Q: What does MACE-MPA-0 (machine-learned potential) give for cubic ScGe₂TaO₆ (Fm-3m)?
A: The E_f is -2.13 eV/atom.

Q: What does MACE-MPA-0 (machine-learned potential) give for tetragonal MnCuCo₂Pt₂Ni₂ (P4/mmm)?
A: The E_f is -0.06 eV/atom.